r²SCAN predicts that Pd2Si (P-62m) (Fe2P-type structure, in tension along [10-10], other stresses relaxed) has a separation of the palladium–silicon neighbours most extended by the load at 0% applied tensile strain of 2.411 Å, a separation of the palladium–silicon neighbours most extended by the load at 1% applied tensile strain of 2.424 Å and a separation of the palladium–silicon neighbours most extended by the load at 2.5% applied tensile strain of 2.443 Å.